According to HSE06, the P-C pair (P_Si–C_i) in 4H-SiC [P6_3mc] (energetically preferred configuration in each charge state) (remark: not checked against measurements) has a lowest principal value of the elastic dipole tensor for q = -1, E_F = E_VBM (positive = expansive) of 1.4 eV, an intermediate principal value of the elastic dipole tensor (positive = expansive) for charge state -1, Fermi level at the VBM of 6.2 eV and a highest elastic dipole principal value for the defect with charge -1, Fermi level at the top of the valence band (expansion positive) of 36.3 eV.

At the r2SCAN+rVV10 level, a loss peak (mostly the O-H stretch of hydrogen-bonded OH bonded to Si; the higher in wavenumber of 2 such) in the infrared difference spectrum (after less before, reacting groups only, field normal to the surface, 20 cm-1 line width) of the step Hf-O-H* + AlMe3 → Hf-O-AlMe2* + CH4 (earlier: HfCl4 binds at O-H and loses Cl as HCl, then H2O replaces the grafted group's Cl with OH, releasing HCl (three times)) on α-cristobalite SiO2(101) with 4.9 single silanols per nm² (1.6 nm² cell) (remark: not checked against measurements; the product may have lower forms) shows an I_IR lost per cell (one line of equal height) of 380 km/mol.

At the r2SCAN + Landauer transport level, Ni at the Σ9 symmetric tilt GB in bcc W with boundary plane (114) and tilt axis [1-10] (replacing W, 2.35 solute atoms per nm²) (remark: this method missed its lab check on pure metals' clean boundaries; the functionals differ widely on the added resistance; may not be converged) shows a segregation-induced change in GB specific resistance of 0.070 fΩ m², a resistance–area product (RA) of 1.40 fΩ m², an electron reflection coefficient R (mean) of 54.9 % and a ballistic Landauer conductance per unit area of 0.3930 ×10¹⁵ S/m².

According to HSE06 on r2SCAN geometries, a Ga atom (bonded to 4 O; to 5 O without the defect; 2.16 Å from the defect) at an O vacancy (charge 0; the missing O was bonded to 3 Ga; nearest metals Ga at 1.9 Å, Ga at 2.2 Å, Ga at 2.4 Å, Ga at 2.6 Å and Ga at 3.9 Å) in amorphous oxide of In and Ga in the atomic ratio 1:5 (remark: such values missed their lab check; a learned potential made the glass) has a ⁷¹Ga quadrupole coupling constant (C_Q) of -14.9 MHz.

At the r2SCAN with semicore states level, an In atom (bonded to 5 O at 2.05 to 2.19 Å) in amorphous oxide of In and Ga in the atomic ratio 1:2 (sample 4, generated by quenching, no defect introduced) (remark: such values missed their lab check, which had only other elements; a learned potential made the glass) shows a nuclear quadrupole interaction constant C_Q(¹¹⁵In) of 180 MHz.

At the r2SCAN+rVV10 level, the etch step (*F)(*O)3ZnF → the surface without it + ZnF2(g) (ZnF2 leaving; once the site has reacted with 2 HF) on clean wurtzite ZnO(10-10) surface (1.34 nm² surface cell) shows an E_HOMO − E_vac of the slab before reaction of -6.32 eV, a slab LUMO energy vs. vacuum before the reaction step of -5.06 eV, a top of the slab's occupied states relative to vacuum at the end of the step, with any evolved gas removed of -5.40 eV and a slab LUMO energy vs. vacuum after reaction, with any gas-phase product removed of -4.15 eV.

At the GGA-PBEsol level, a (100) superlattice of anatase TiO2 and SnO2 (3 and 1 cation planes in turn, stress-free) (remark: not checked against measurements) shows an energy relative to 0.75 anatase TiO2 + 0.25 rutile SnO2 of 120.6 meV per formula unit.

At the r2SCAN molecular dynamics level, the Ga knock-on in ordered In0.5Ga0.5As (CuAu-ordered zinc-blende lattice, recoiling atom coordinated by 4 As, 144-atom supercell at 0 K, launched along [-0.41 -1 -0.02] (41° from the nearest bonded neighbour), 1.3 Å impact parameter on the As atom 4.7 Å ahead, one trajectory, recoil energy 24.8 eV) shows a minimum Ga–In distance reached in the cell of 2.31 Å and a minimum In–In distance reached in the cell of 2.88 Å.

At the r2SCAN ΔSCF on HSE06 geometries level, an added F atom (bonded to 1 Ga at 1.76 Å; 0.9 Å into the amorphous SiO2 from the interface at the Ga face (0001) of GaN) at a Ga dangling bond (backed by three N) with added F (charge 0; at the interface at the Ga face (0001) of GaN) in a stack of GaN with SiO2 films on its polar faces (remark: atoms' shifts narrowly missed their lab check; one small model of the interface) shows a F 1s line position on the binding-energy scale (GaN VBM at zero, calibrated to one measured line) of 681.85 eV.

According to harmonic transition-state theory on RPBE//rev-vdW-DF2, CH3CH2OH* → CH3CH2O* + H* on Mo(110) already carrying 4.5 × 10¹⁴ N(CH3)2/cm² (surface cell area 1.12 nm²) (remark: the layer rearranges into a higher form than its reference, and a lower one may exist) has a log10 of the site-normalized backward rate constant in s⁻¹ at unit coverages, 300 °C of 1.9.

At the PBE0-D3(BJ)//ωB97X-D3(BJ) level, the gas-phase dissociative ionization e⁻ + Co(acac)(C2H4) → Co(acac)⁺ + C2H4 + 2 e⁻ (acac: acetylacetonato) (remark: not checked against measurements) shows a 0 K thermochemical limit for the reaction of 8.24 eV.

At the r²SCAN level, Mo substituting for Si at the (112)[1-10] symmetric tilt grain boundary in C11b WSi2 (most stable site, one solute atom per 0.82 nm²) shows a distance from the Mo solute to the nearest Si atom of 2.40 Å, a distance from the Mo solute to the nearest W atom of 2.60 Å, a Bader charge of the Mo solute of 0.38 e, a μ_Hirshfeld(Mo solute) of 0.00 Bohr magnetons and a Voronoi cell volume of the Mo solute of 16.1 Å³.

At the r²SCAN level, the Al-H pair (Al_Ge–H_i) in α-quartz GeO2 [P3_121] (charge 0, C1 symmetry, local vibrational mode: the 2nd highest of 6, a bend or wag of H across its bond to O) shows a harmonic wavenumber ν̃ of 1190 1/cm and a harmonic vibrational frequency with ¹⁸O substituted for ¹⁶O at an O site 0.98 Å from the defect H atom of 1184 1/cm.

According to ωB97X-D3(BJ), the product complex of the gas-phase abstraction Co(acac)2 + O → Co(CH3C(O)CHC(CH2)O)(acac) + OH (sextet; acac: acetylacetonate) has a S − S(separated reactants) at 298 K and 1 bar of -115.7 J/(mol K), a cobalt–oxygen interatomic distance for the additional bond joining the reactants of 1.78 Å, a Co-O Mayer bond order (extra bond between the reactants) of 1.09, a Hirshfeld group charge Q of the atoms originating from the first reactant of 0.36 e and a sum of atomic spin populations over the first reactant of 4.65.

At the r²SCAN level, an O atom (bonded to 1 In and 3 Ga; 2.57 Å from the defect) at interstitial H (charge -1; as a hydroxyl; nearest metals Ga at 2.3 Å, Ga at 2.4 Å, Ga at 2.6 Å, Ga at 2.7 Å and Ga at 2.8 Å) in a-InGaZnO (In:Ga:Zn = 1:4:1) (remark: not checked against measurements; a learned potential made the glass; metals trap two of the electrons, and in HSE06 such forms are almost never as stable as charge +1; includes a lasting rearrangement of the glass; without the cell's charged background, about 0.2 eV higher per unit of positive charge; with the core hole its sign may differ) shows an initial-state ΔBE(O 1s) vs. the O mean in the defect-free film of 0.27 eV and an initial-state oxygen 1s core-electron binding energy minus that of the same atom without the defect of 0.04 eV.

According to ωB97X-D3(BJ), the transition state of the gas-phase ligand exchange Ir(EtCp)(CO)2 + AlH3 → IrH(CO)2 + AlH2(EtCp) (step 1 of the 2-step path with 2S+1 = 1) has a r_Ir–C (bond cleaved in the reaction) of 2.15 Å, a Mayer bond order of the Ir–C bond broken in the reaction of 1.63, a r_Al–H (bond cleaved in the reaction) of 1.61 Å, a Mayer bond order of the Al–H bond broken in the reaction of 0.84, a r_Ir–H (bond formed during the reaction) of 2.33 Å and an Ir-H MBO (bond formed on reaction) of 0.08.

At the r²SCAN level, an O atom (bonded to 2 Ga and 1 Zn; 3.17 Å from the defect) at interstitial H (charge -1; as H on metal; nearest metals Ga at 1.6 Å, Zn at 1.9 Å, Ga at 3.0 Å, Ga at 3.3 Å and Ga at 3.6 Å) in amorphous oxide of Ga and Zn in the atomic ratio 2:1 (remark: such values missed their lab check; a learned potential made the glass; usually not the lowest form at this charge; includes a lasting rearrangement of the glass) shows a ¹⁷O C_Q of 4.65 MHz and a η (EFG) of 0.51.

According to rev-vdW-DF2, the reaction Si3H8* → SiH3SiHSiH3* + H* on Si-terminated tetragonal MoSi2(112) precovered with 3.6 (Cp) per nm² (surface cell area 1.65 nm²) (remark: this method missed its lab check on clean surfaces' barriers; the barrier may be too high, as the path starts above the reactants' lowest state; the layer rearranges into a higher form than its reference, and a lower one may exist; the search may have missed a lower arrangement of the layer) has a reaction barrier measured from the adsorbed reactant of 1.35 eV and a TS energy vs. gas-phase reactant of 0.94 eV.

According to rev-vdW-DF2, subsurface interstitial O under the Si-terminated Mo3Si(110) surface (the most weakly bound atom of an adsorbed layer of 10.3 O atoms/nm² (7 per cell), with the others left on the surface, most stable site 2.15 to 4.3 Å deep) has an O vib. freq. (fixed host, min. of 3 modes) of 277 1/cm, a middle of the three vibrational frequencies of O (host atoms fixed) of 571 1/cm and an O vibrational frequency (highest of three modes, frozen lattice) of 642 1/cm.

According to r2SCAN with half a core hole, an O atom (neighbours Ga at 1.89 Å (which has 4 O), Zn at 1.93 Å (4 O), In at 2.07 Å (6 O)) in a-InGaZnO (In:Ga:Zn = 1:3:6) (undefected host, quenched structure no. 5, broadening width 1 eV, energies corrected to reproduce the experimental peak in ZnO) (remark: such values missed their lab check; a learned potential made the glass) has an O K-edge absorption threshold (taken at a cross-section of 0.25 Mb) of 531.85 eV, a centre of gravity of the oxygen K-edge X-ray absorption spectrum over 528–548 eV of 538.88 eV, an E_peak (O K-edge XAS, peak 1 of 3) of 535.8 eV, an O K-edge photoabsorption peak location (no. 2 of 3) of 538.1 eV and an O K-edge absorption peak energy (3rd of 3 peaks) of 541.2 eV.

According to r2SCAN+rVV10, a tetragonal-phase (P4mm) PbTiO3 (001) capacitor with a SrO-ended SrRuO3(001) lower electrode and an Au(001) upper electrode, shorted (17 cation planes thick, ending in TiO2, cubic perovskite SrRuO3 and fcc Au strained to fit the film, abrupt single-domain model, polarized away from the top interface, at the interface that the polarization points away from) (remark: not checked against measurements; the top electrode is strained by up to 5.7%) has a surface density of contacts between the film's O and the electrode's Au of 13.3 per nm², a shortest contact distance between film O and electrode Au atoms of 2.32 Å, an avg. contact length, film O to electrode Au of 2.32 Å, a surface density of contacts between the film's Ti and the electrode's Au of 26.6 per nm², a shortest contact distance between film Ti and electrode Au atoms of 3.23 Å and an avg. contact length, film Ti to electrode Au of 3.23 Å.

At the HSE06 ΔSCF on r2SCAN+rVV10 geometries level, a surface N atom (bonded to 4 Al; 0.1 Å below the adsorbate-free surface's top heavy atom) beside the adsorbed product of the step TiCl4 → TiCl3* + Cl* on clean (10-10)-oriented AlN surface (areal coverage of 1.08 per square nanometer) (remark: its lab check passed, but had no case like this; the product may have lower forms) shows a binding energy E_b of the nitrogen 1s level with respect to the vacuum level of the surface without adsorbates (calibrated to one measured line) of 401.04 eV and a XPS chemical shift of N 1s from the substrate component of -0.08 eV.

According to HSE06, the N-Sc pair (NO–ScHf) in ordered Hf0.5Zr0.5O2 [Pc] (polar orthorhombic phase, Hf and Zr in alternate (001) planes, charge +1, spin 1/2, on the O site with 2 Hf and 1 Zr at a mean 2.11 Å, about C1 symmetry, nucleus: Zr with 6 O at 2.04 to 2.24 Å and 1 N at 2.21 Å, 2.21 Å from the atom with the most spin) (remark: the isotropic part is numerically unsure by about 3 MHz; the isotropic part lacks core polarization) has a zirconium-91 principal hyperfine coupling (smallest in magnitude) of 7.67 MHz, an intermediate-magnitude principal value of the ⁹¹Zr hyperfine tensor of 8.00 MHz and a ⁹¹Zr hyperfine interaction tensor eigenvalue of greatest magnitude of 8.35 MHz.

According to LDA + Kubo-Greenwood on PBEsol geometries, randomly placed Ti atoms on Cu sites in Cu [Fm-3m] (2.9 per 100 lattice sites, atoms at rest, averaged over directions) has a ρ_res of 28.7 uOhm cm and a specific residual resistivity of the defects ρ_0/c of 9.9 μΩ cm per % of sites.

According to r2SCAN+rVV10, the reaction N-H* + N-Mg(C5H5)* → (N)2Mg* + CpH (later ligand exchange; following N-H* + MgCp2 → N-Mg(C5H5)* + CpH; the grafted Mg is bonded to one N and two NH2 of the surface) on β-Si3N4(0001) with NH2 at 6.0 × 10¹⁴ cm⁻² and NH at 6.0 × 10¹⁴ cm⁻² (1.50 nm² supercell) has a ZPE correction to the activation barrier of -0.11 eV and a ΔZPE of the reaction to the separated products of -0.06 eV.

According to HSE06, the Ca-Cl pair (CaAl–ClO) in α-Al2O3 (charge +1, spin 1/2, about C1 symmetry, nucleus: Ca with 7 O at 2.09 to 2.86 Å and 1 Cl at 2.51 Å, part of the defect, 4.0 Å from the atom with the most spin) (remark: the isotropic part lacks core polarization) has an A_iso(⁴³Ca) of -12.8 MHz and an anisotropic ⁴³Ca hyperfine constant b (A∥ = a + 2b) of -3.73 MHz.

At the r²SCAN level, an atom of cobalt replacing aluminum at the coincidence interface joining the (111) face of Al3Sc to the (0001) face of ruthenium (most open Al site substituted, 1 solute/0.87 nm², supercell of 3:13 surface cells, relative rotation 16.1°, strain in Ru 2.7% and 2.7%) (remark: not checked against measurements; an idealized interface, with no sites tried inside the Ru) shows an E_seg vs. substitutional solute in bulk Al3Sc (E_seg < 0: segregation favored) of 0.19 eV.

According to r2SCAN+rVV10, a Ga atom (in C2H6Ga; bonded to 2 C, and to 3 Pt of the surface) of the adsorbed product of the step GaMe3 → GaMe2* + Me* on clean Pt(111) surface (areal coverage of 0.94 per square nanometer) (remark: the program warned about the relaxation's electronic state; the product may have lower forms) has a minimum bond distance r_min(Ga–C) of 1.98 Å, a maximum Ga–C bond length of 1.99 Å, a minimum Ga–Pt bond distance to the substrate of 2.55 Å, a distance from Ga to the farthest surface Pt atom bonded to it of 2.72 Å and a perpendicular height above the outermost heavy atom of the adsorbate-free substrate of 2.1 Å.

At the r²SCAN level, B1-phase AlN with Be occupying 8.33% and Si occupying 8.33% of cation sites (fully relaxed, single Al40Be4Si4N48 SQS) (remark: not checked against measurements) shows a cell length a of 4.012 Å.

At the harmonic transition-state theory on RPBE//rev-vdW-DF2 level, AlClI2* → AlI2* + Cl* on Al/Co-terminated CoAl(110) with 6.6 Cl per nm² already adsorbed (surface cell area 0.91 nm²) (remark: the layer rearranges into a higher form than its reference, and a lower one may exist; the program warned about an electronic state; no saddle was found on the path; may be too fast, as any rise to the separated fragments isn't counted; the reactant is unbound in this method, so this means little) shows a 200 °C forward rate constant, log10(k/s⁻¹) of 6.0, a 300 °C forward rate constant, log10(k/s⁻¹) of 7.3 and a 400 °C forward rate constant, log10(k/s⁻¹) of 8.3.

According to r2SCAN+rVV10 on rescaled rev-vdW-DF2 geometries, outward diffusive transport of F at the mixed Ni–Si termination of NiSi(111) (cell convention b < a < c, F, 1.3 nm⁻², most stable site with depth d ≤ 2.15 Å → most stable site on the surface) (remark: not checked against measurements; a host atom moved far off its site; metastable, as a structure with a displaced host atom lies lower; a whole plane shifted sideways, so it may depend on the slab's size; a lower minimum on the inner side makes the barrier from there higher; the saddle leads to a state with a displaced host atom; not the effective barrier, as the route passes a lower minimum that would trap the atom) has an E_TS − E_IS without zero-point energy of 0.09 eV.

According to rev-vdW-DF2, the band of the antisymmetric N-C stretch of CH3 bonded to N (mixed with the rock of CH3 bonded to N; one mode per cell) at the reacting site after the step SiMe3(NMe2) → SiMe3* + NMe2* on (-111)-oriented monoclinic HfO2 with a bare surface (cell area 1.3 nm²) (remark: the product may have lower forms) has an average interatomic distance in the bonds that stretch of 1.479 Å.